Simulation summary

compound & symmetry & system & method & volume change [%] \\
\hline
LaYIn$_{2}$O$_{6}$ & P3m1 & at 6 GPa & r2SCAN & -3.828 \\